Computed values

r²SCAN predicts that monoclinic Ca₄Mg₂Te₅S (space group C2/m, #12) (remark: doubtful) has a me* of 0.40 m_0.
GAM predicts that trigonal CaTlO₆Br (space group P312, #149) has a me* of 0.42 m_0.
LDA gives monoclinic Mg₂ZnC₃N₆ (space group C2/m, #12) a me* of 0.93 m_0.
BLYP predicts that tetragonal CaZnTa₂N₂O₄ (space group I4̄2m, #121) has a me* of 0.44 m_0.
r²SCAN predicts that InGaAl2Sb3As (space group Cm) (remark: doubtful: the gap is so narrow that the bands may be inverted) has a me* of 0.04 m_0.
r²SCAN gives tetragonal BaCdTiSe₄ (space group P4/nbm, #125) (remark: doubtful) a me* of 1.55 m_0.
SCAN+rVV10 predicts that monoclinic Au₂GeSe₃ (space group Cc, #9) (remark: doubtful) has a me* of 0.95 m_0.
r²SCAN gives trigonal Cd₂ZnSeTe₂ (space group P3m1, #156) a me* of 0.10 m_0.